DFT results

Crystal, Space group, Case, Method, Remark, Substitution energy [eV]
LaCu₂SnSb, #67, "Pd_Cu center (5-fold site), 1 in 12", HSE, -, -1.16
La5In2As, I4/mcm, "Ge substituting for As, 1 in 4", MACE-MPA-0 (machine-learned potential), -, 0.91
YGa2Sb, P4/mmm, "Bi substituting for Sb, 1 in 8", r2SCAN+SOC, -, 0.46
HfZr₃Sb₂As₂, #156, "Zn_As center (next to 6 Zr), 1 in 8", DFT-LDA, doubtful: it includes the strain energy of another functional's geometry, 2.80
VMoSb₄, #8, "Bi_Sb center (next to 2 Mo, 3 Sb and 1 V), 1 in 24", r2SCAN+SOC, doubtful: it includes the strain energy of another functional's geometry, 0.78
NaInGe2O6, C2/c, "P substituting for O (2-fold site), 1 in 24", HSE, -, 5.27
Ba4SrAu2O8, I4/mmm, "La substituting for Ba, 1 in 12", r²SCAN, -, -1.56
Ti₃Pd₅, #123, "Y_Pd center (next to 5 Pd and 5 Ti), 1 in 20", SOGGA, doubtful: it includes the strain energy of another functional's geometry, 1.56
SrY₂O₄ (strontium yttrium oxide), #63, "Na_Sr center, 1 in 4", r²SCAN, -, 4.86
Cs₂Ba₃Cu₂Sb₂S₁₀, #2, "Sn_Sb center, 1 in 4", HSE, doubtful: it includes the strain energy of another functional's geometry, 0.64
La₃CuSnS₇, #173, "Ag_Cu center, 1 in 4", vdW-DF2, doubtful: it includes the strain energy of another functional's geometry, 0.46
Nb₂Ge, #140, "Hf_Nb center, 1 in 16", TM, doubtful: it includes the strain energy of another functional's geometry, -0.43
RbRuCl₆, #166, "O_Cl center, 1 in 24", SevenNet-l3i5+D3(BJ) (machine-learned potential), -, 0.37
Ca2Au3Zn4Sn, C222, "Pd substituting for Au (8-fold site), 1 in 9", r²SCAN, -, -0.41
In₂SbSe, #123, "Pb_In center (next to 2 Sb and 4 Se), 1 in 16", GGA-PBEsol, doubtful, 0.03
Ti₂TlC MAX phase, -, "B_C center, 1 in 8", PET-OMat-S (machine-learned potential), -, 1.08
BaAuGe, #194, "Zn_Au center, 1 in 8", MACE-MPA-0 (machine-learned potential), -, 0.47
InGaAsSb, #115, "P_As center (next to 4 Ga), 1 in 8", DFT-LDA, doubtful: it includes the strain energy of another functional's geometry, 0.06
BaIrIn2, R3m, "Zn substituting for In (site 2 of 2), 1 in 16", GGA-PBEsol, -, 0.32
Mg₂ZrTiN₄, #10, "Nb_Zr center, 1 in 4", r²SCAN, -, 1.20
LaPd, Pnma, "Ag substituting for Pd, 1 in 16", GGA-PBEsol, -, 1.07
L12 Au₃Cu, -, "Na_Cu center, 1 in 8", optPBE-vdW, doubtful: it includes the strain energy of another functional's geometry, -0.78
B11 TiAu, P4/nmm, "Pt substituting for Ti, 1 in 16", GGA-PBEsol, -, 0.44
RuCoAl₂, #99, "Au_Co center (site 3 of 3), 1 in 12", MACE-MPA-0 (machine-learned potential), -, 0.45
Ga₅Al₃As₇Sb, #6, "Sn_Al center (site 1 of 3), 1 in 6", GGA-PBEsol, doubtful, 1.34
K2AcBiSe4, P2/m, "Sr substituting for Ac, 1 in 4", GGA-PBEsol, -, 1.92
CaLa₃Ti₄O₁₂, #6, "F_O center (site 7 of 8), 1 in 24", r2SCAN+D3(BJ)-ATM, -, 1.11
Cs₂SnBr₂Cl₄, #139, "Se_Br center, 1 in 8", r2SCAN+D3(BJ), doubtful: it includes the strain energy of another functional's geometry, 2.66
Ca₂Bi₂O₇, #74, "Mo_Bi center (site 2 of 2), 1 in 8", HSE, -, -4.39
TiAl₂, #65, "Mn_Al center (site 1 of 3), 1 in 24", HSE, -, 0.64
ZnTe, P6422, "Be substituting for Zn, 1 in 12", PET-OMat-S (machine-learned potential), -, 0.50
Hf₄BiAsP₂, #187, "Ta_Hf center (3-fold site), 1 in 16", PET-OMat-S (machine-learned potential), -, 1.33